DFT results

Formula, Space group, System, Functional, Remark, Electron effective mass [m0]
PbH3Br, Cmc21, -, r2SCAN meta-GGA, -, 0.40
β-BeO, -, "+3% biaxial strain in (100), no Poisson relaxation", DFT (PBEsol), -, 0.54
ZrMoWO8, Cm, -0.75% uniaxial strain along [010], DFT (PBEsol), -, 0.84
Na3TeF, "Pm-3m, #221", -, LMBJ, -, 0.36
La2NiZnO6, "R-3, #148", -, DFT-LDA, -, 1.61
Nb2Sn3S10, "C2/m, #12", "+3% shear, axes [010] and [100]", rVV10, -, 1.61
Ruddlesden-Popper Sr2SnO4, I4/mmm, -, vdW-DF-cx, -, 0.35
ZrTi2Pt3Si3, "P3m1, #156", under biaxial strain of +2% in the (0001) plane, HSE06 hybrid DFT, doubtful: the result may have an error that comes from the set-up or the analysis, 0.75
FeSbSe, "P21/c, #14", under biaxial strain of +2.4% in the (001) plane, DFT (PBEsol), -, 0.78
HfCl4, "P2/c, #13", -, SCAN, -, 2.58
Zn3GeS4, "Pmm2, #25", -, r2SCAN meta-GGA, -, 0.56
K4Au2PBi, "Amm2, #38", [100] axis strained uniaxially by -2%, DFT (PBEsol), -, 0.30
YBrClI, "P-1, #2", -, DFT-LDA, doubtful, 1.27
YZrNO2, "I212121, #24", -, r2SCAN meta-GGA, -, 0.59
Ga5Al3Se5S3, "P3m1, #156", -, TASK, -, 0.77
InGa2TeSe2, -, sheet, r2SCAN meta-GGA, -, 0.18